Computed values

monoclinic Ga₂O₃, nearest-neighbor Sn_Ga–V_Ga pair, in the lowest-lying minimum on its diffusion path by HSE06 (remark: depends on the cell's size; not checked against measurements) => trace of the relaxation volume tensor for q = -2, E_F at the VBM 8.1 Å3, trace of the relaxation volume tensor for q = -2, E_F at the CBM -6.8 Å3
Ta [Im-3m], Pd_Ta defect by RPBE (remark: the same calculation in PBEsol missed its lab check) => relaxation volume ΔV_rel -3.6 Å3, rate of change of formation energy with (110) in-plane biaxial tensile strain 42 meV/%, strain coefficient of the formation energy for uniaxial stress along [100], tension positive 10 meV/%
wurtzite ZnO [P6₃mc], Sn_Zn defect, most stable configuration of each charge state by r2SCAN (remark: not checked against measurements) => trace of the relaxation volume tensor for q = +2, E_F at the VBM 12.9 Å3, trace of the relaxation volume tensor for q = +2, E_F at the CBM 16.2 Å3, gradient of formation energy against tensile biaxial strain, (001) plane, charge +2, p-type limit (E_F at VBM) -168 meV/%, strain coefficient of the formation energy for uniaxial stress along [100], tension positive, charge state q = +2, E_F = VBM -44 meV/%
ferroelectric orthorhombic HfO₂, Wᵢ defect, in the lowest-lying minimum on its diffusion path by PBEsol (remark: not checked against measurements) => trace of the relaxation volume tensor for q = +2, E_F at the VBM 16.0 Å3, trace of the relaxation volume tensor for q = +2, E_F at the CBM 19.6 Å3
TiSi₂ [Fddd], In_Si defect, a < b < c by r2SCAN => relaxation volume V_rel calculated with a supercell of 192 lattice sites 11.4 Å3, nearest defect atom–Si distance 2.65 angstrom, Q_Bader(In), defect atom -0.11 e
β-NiAl, W_Al defect by PBEsol (remark: not checked against measurements) => relaxation volume ΔV_rel 4.7 Å3, rate of change of formation energy with (001) in-plane biaxial tensile strain -35 meV/%, strain coefficient of the formation energy for uniaxial stress along [100], tension positive -11 meV/%
Al₃Ti [I4/mmm], Nᵢ defect, TiAl3 prototype, Pearson symbol tI8 by r2SCAN => relaxation volume V_rel calculated with a supercell of 256 lattice sites 4.2 Å3, nearest defect atom–Al distance 1.97 angstrom, Q_Bader(N), defect atom -2.49 e
Pt2Si [I4/mmm], Si vacancy by r2SCAN => relaxation volume V_rel calculated with a supercell of 96 lattice sites -9.4 Å3
Al₃Li [Pm-3m], Li_Al defect by r2SCAN => relaxation volume V_rel calculated with a supercell of 216 lattice sites 1.0 Å3, nearest defect atom–Li distance 2.82 angstrom, Q_Bader(Li), defect atom 0.84 e
CuAu-type InGaAs₂, nearest-neighbor V_As–V_Ga pair, atomically ordered alloy, global-minimum geometry for each charge state q by r2SCAN (remark: not checked against measurements) => trace of the relaxation volume tensor for q = -2, E_F at the VBM -28.2 Å3, trace of the relaxation volume tensor for q = -2, E_F at the CBM -58.9 Å3, gradient of formation energy against tensile biaxial strain, (001) plane, charge -2, p-type limit (E_F at VBM) 203 meV/%, min. dE_f/dε over orientations (uniaxial stress ∥ [100], tetragonal cell, tensile ε > 0, q = -2, E_F = E_VBM) 40 meV/%, maximum strain derivative of the defect formation energy over orientations, uniaxial tension along [100] of the tetragonal cell, charge state -2, Fermi level at the VBM 160 meV/%
α-quartz GeO₂ [P3₁21], Hᵢ defect, most stable configuration of each charge state by DD-r2SCAN (remark: not checked against measurements) => trace of the relaxation volume tensor for q = +1, E_F at the VBM -0.6 Å3, trace of the relaxation volume tensor for q = +1, E_F at the CBM 7.0 Å3, gradient of formation energy against tensile biaxial strain, (001) plane, charge +1, p-type limit (E_F at VBM) 11 meV/%, dE_f/dε for uniaxial stress ∥ [100] (ε > 0 in tension, q = +1, E_F = E_VBM, min. over orientations) -12 meV/%, formation energy change per unit tensile strain under [100] uniaxial stress, highest value over orientations, q = +1, E_F at the valence band maximum 16 meV/%
bixbyite In₂O₃, nearest-neighbor N_O–V_In pair, most stable configuration of each charge state by r2SCAN (remark: not checked against measurements) => trace of the relaxation volume tensor for q = +2, E_F at the VBM 3.9 Å3, trace of the relaxation volume tensor for q = +2, E_F at the CBM 14.7 Å3, lower bound over defect orientations of the formation energy change per unit tensile biaxial strain in the (001) plane, charge +2, Fermi level at VBM -51 meV/%, max. slope of formation energy vs. (001) biaxial tensile strain across orientational variants of the defect, q = +2, E_F = VBM -31 meV/%, dE_f/dε for uniaxial stress ∥ [110] (ε > 0 in tension, q = +2, E_F = E_VBM, min. over orientations) -29 meV/%, formation energy change per unit tensile strain under [110] uniaxial stress, highest value over orientations, q = +2, E_F at the valence band maximum 6 meV/%
c-Si, Auᵢ defect, in the lowest-lying minimum on its diffusion path by HSE06 (remark: the same calculation in r2SCAN missed its lab check) => trace of the relaxation volume tensor for q = +1, E_F at the VBM 18.4 Å3, trace of the relaxation volume tensor for q = +1, E_F at the CBM 15.5 Å3
CoSi [P2₁3], Coᵢ defect, interstitial void site, not a split interstitial, lowest-energy configuration found by r2SCAN => relaxation volume V_rel calculated with a supercell of 128 lattice sites 18.2 Å3, Bader net charge of the cobalt interstitial -1.71 e, magnetic moment of the cobalt interstitial 0.84 μB
beta-SiC, Mn_Si defect, most stable configuration of each charge state by DD-r2SCAN (remark: not checked against measurements) => trace of the relaxation volume tensor for q = -1, E_F at the VBM 5.1 Å3, trace of the relaxation volume tensor for q = -1, E_F at the CBM 5.5 Å3, lower bound over defect orientations of the formation energy change per unit tensile biaxial strain in the (001) plane, charge -1, Fermi level at VBM -182 meV/%, max. slope of formation energy vs. (001) biaxial tensile strain across orientational variants of the defect, q = -1, E_F = VBM -61 meV/%, dE_f/dε for uniaxial stress ∥ [110] (ε > 0 in tension, q = -1, E_F = E_VBM, min. over orientations) -97 meV/%, formation energy change per unit tensile strain under [110] uniaxial stress, highest value over orientations, q = -1, E_F at the valence band maximum -32 meV/%
WSi₂ [I4/mmm], Cu_W defect by r2SCAN => relaxation volume V_rel calculated with a supercell of 225 lattice sites 0.3 Å3, nearest defect atom–Si distance 2.62 angstrom, Q_Bader(Cu), defect atom 0.07 e